{"formula": "BeAs2", "sg": "I4_122", "xc": "DFT-HSE06", "computed minimum direct band gap [eV]": 1.63}
{"formula": "Sr2AsBr", "sg": "R-3m", "xc": "DFT-HSE06", "computed minimum direct band gap [eV]": 2.08}
{"formula": "CaPbTe2", "sg": "I4_1/amd", "xc": "DFT-r2SCAN", "computed minimum direct band gap [eV]": 1.80}
{"formula": "Ag2ZnGeS4", "sg": "Pc", "xc": "DFT-HSE06", "computed minimum direct band gap [eV]": 2.30, "density [g/cm3]": 4.57, "signed distance to the hull of all other phases (positive above) [meV/atom]": -20, "measured": "Ag2ZnGeS4 (tetragonal): density 4.6799 g/cm³ (calculated from X-ray cell); Ag2ZnGeS4 (tetragonal, I-42m): band gap 2.5 eV"}